{"formula": "LiTlZnSe2", "sg": "C2/m", "xc": "GGA-PBEsol", "conduction-band effective mass [m0]": 0.26}
{"formula": "ZnAlGaSe4", "sg": "Imma", "xc": "HSE", "conduction-band effective mass [m0]": 0.22}
{"formula": "Na2ZrCl6", "sg": "R-3", "case": "two-dimensional (2D) nanosheet, N = 4 layers", "xc": "HSEsol", "remark": "doubtful", "conduction-band effective mass [m0]": 2.35}
{"formula": "Al4GaN3As2", "sg": "P1", "xc": "r²SCAN", "conduction-band effective mass [m0]": 0.32}
{"formula": "Cs2SrSnGeSe4", "sg": "Cm", "xc": "PBEsol+D3(BJ)", "conduction-band effective mass [m0]": 0.38}
{"formula": "Nb4Co3IrPb4", "sg": "P-43m", "xc": "HSE", "conduction-band effective mass [m0]": 0.69}
{"formula": "Cs2AgCoCl6", "sg": "P-3m1", "xc": "GGA-PBEsol", "remark": "doubtful", "conduction-band effective mass [m0]": 2.08}
{"formula": "ZrSnSe4", "sg": "Cmc2_1", "case": "two-dimensional (2D) nanosheet, 1L", "xc": "DFT-LDA", "conduction-band effective mass [m0]": 0.52}
{"formula": "Na3AsS4", "sg": "Pmn2_1", "xc": "GGA-PBEsol", "conduction-band effective mass [m0]": 0.59}
{"formula": "SrMg5Te5Se", "sg": "Cm", "xc": "GGA-PBEsol", "conduction-band effective mass [m0]": 0.30}
{"formula": "La2SeF2Cl2", "sg": "R-3m", "case": "two-dimensional (2D) nanosheet, N = 2 layers", "xc": "HISS", "conduction-band effective mass [m0]": 0.48}
{"formula": "Al2NP", "sg": "P1", "xc": "LMBJ", "conduction-band effective mass [m0]": 0.47}
{"formula": "FeNb2O6", "sg": "C2/m", "xc": "r2SCAN+rVV10", "conduction-band effective mass [m0]": 1.76}
{"formula": "Hf2Ti2SnS10", "sg": "C2/m", "case": "two-dimensional (2D) nanosheet, 1L", "xc": "r2SCAN+D3(BJ)", "conduction-band effective mass [m0]": 0.54}
{"formula": "TeSe2", "sg": "C2", "case": "sheet, 3 layers", "xc": "rVV10", "remark": "doubtful", "conduction-band effective mass [m0]": 0.37}
{"formula": "Y2Zr2O7", "sg": "C2/m", "xc": "GGA-PBEsol", "conduction-band effective mass [m0]": 0.50}